crystal	symmetry	system	method	remark	substitution energy E_sub [eV]
Cd2GeAs4	Pnma	Al substituting for Ge, 1 in 4	DFT (LDA)	doubtful: it includes the strain energy of another functional's geometry	-0.3
Mo₃C₂Si	P6₃/mmc, hexagonal	Re(Mo) center (6-fold site), site fraction 1/24	PET-OMat-S (machine-learned potential)	-	1.4
β-arsenic telluride	R3̄m, rhombohedral	Y(Te) center (3-fold site), site fraction 1/21	SevenNet-l3i5+D3(BJ) (machine-learned potential)	-	-1.9
BaTl₂S₂	R3̄m, rhombohedral	In(Tl) center, site fraction 1/14	r²SCAN+rVV10	-	0.1
In₂AlAs₃	P6₃mc, hexagonal	Sn(In) center (site 1 of 2), site fraction 1/16	DFT (r2SCAN)	doubtful	1.2
CsKAgSb	P2₁/m, monoclinic	Ge(Sb) center, site fraction 1/8	DFT (r2SCAN)	-	1.8
Ta₂W₃Mo₂	C2/m, monoclinic	Hf(Ta) center, site fraction 1/8	DFT (LDA)	doubtful: it includes the strain energy of another functional's geometry	0.5
Y₂Pd₄ZnSi₃	P4̄m2, tetragonal	Ag(Zn) center, site fraction 1/4	DFT (LDA)	doubtful: it includes the strain energy of another functional's geometry	1.1